| formula | symmetry | case | theory | remark | result | observed |
|---|---|---|---|---|---|---|
| monoclinic Nb3S | C2 | tantalum-for-niobium substitution (4-fold site), 1 of 24 replaced | HISS | - | density of states within about 0.4 eV of the Fermi level 0.370 states/eV per atom | - |
| hexagonal VCrIr6 | P-6m2 | palladium-for-iridium substitution (site 2 of 2), 1 of 18 replaced | DFT-HSE06 | - | density of states within about 0.4 eV of the Fermi level 0.471 states/eV per atom | - |
| monoclinic Zr4Co4AlGa | C2/m | - | DFT-r2SCAN | - | density of states within about 0.4 eV of the Fermi level 0.866 states/eV per atom; energy of mixing from Zr2Co2Al and Zr2Co2Ga in the Immm structure -0.444 meV/atom | - |
| Ta5WMo6 | Immm | - | DFT-PBEsol | - | volume 16 Å³ per atom | - |
| (100)-oriented orthorhombic HfTi2SiO8 surface | Imm2 | 9.6 Å thin film | DFT-PBEsol | - | ionization potential 7.4 eV | - |
| 8H-ZnS | P63mc | - | DFT-r2SCAN | - | lattice constant a 3.811 Å; lattice constant c 24.91 Å | a = 3.82, c = 24.96 Å (8H) |
| orthorhombic InAlGa2SbAs3 | Pmm2 | - | DFT-HSE06 | - | energy of mixing from InAl3SbAs3 and InGa3SbAs3 in the Pmm2 structure 8.922 meV/atom | - |
| stannite copper zinc germanium selenide | I-42m | manganese-for-zinc substitution, 1 of 4 replaced | r2SCAN+rVV10 | - | substitution energy -0.2 eV | - |
| Y2ZnAl | Fm-3m | neutral Y vacancy, 32-atom cell | DFT-HSE06 | - | density of states within about 0.4 eV of the Fermi level 0.528 states/eV per atom | - |
| (11-20)-oriented trigonal CrWCN surface | P3m1 | 7.0 Å thin film | DFT-r2SCAN | - | calculated band gap 0.0 eV | - |
| rhombohedral Cd2Al7GeAs8S2 | R3m | intermediate pair configuration | DFT (LDA) | doubtful: it includes the strain energy of another functional's geometry | interaction energy of the pair (negative for attraction) 0.015 eV | - |
| Ge3Si5C6 | Cm | neutral Si vacancy (site 4 of 5), 42-atom cell, from the pure elements | PET-MAD-S 1.6 (machine-learned potential) | - | defect formation energy 0.6 eV | - |
| tetragonal Mg2TiAu3 | P4/mmm | - | DFT-PBEsol | - | net moment 0.1 μB per atom | - |
| monoclinic Cs2KCdF6 | C2/m | neutral fluorine vacancy (4-fold site), relative to the pure elements, supercell of 30 atoms | DFT-r2SCAN | doubtful | defect formation energy 0.6 eV | - |
| rhombohedral MgSn2 | R32 | - | N12-SX | doubtful | density of states within about 0.4 eV of the Fermi level 0.358 states/eV per atom | - |
| monoclinic Sc8Se3S4 | C2/m | - | DFT-r2SCAN | - | lattice constant a 10.56 Å; lattice constant b 10.59 Å; lattice constant c 7.464 Å | - |